DFT results

We ran r²SCAN+rVV10 on potassium incorporated on the cesium sublattice in B1 Cs1 F4 [Pnma] (substituted fraction x = 1/4) and found that its substitution energy is 0.24 eV.

We ran MACE-MPA-0 (machine-learned potential) on AuCu2In4 [P-1] and found that its volume is 20.9 Å³ per atom.

When an As1 Se5 Y6(010) slab [C2/m] (18.1-Å-thick slab) is calculated with WC, the workfunction is 2.40 eV.

We ran r2SCAN on oxygen incorporated on the carbon sublattice (site 4 of 5) in C5 Cr1 Mo2 W2 [Amm2] (substituted fraction x = 1/25) and found that its cell parameter a is 2.797 Å, its b-axis lattice constant is 2.878 Å, its unit-cell edge length c is 24.79 Å, its average bond length at the dopant site (6 nearest neighbors) is 2.211 Å and its ΔV/V (per-atom volumes) is -0.036 %.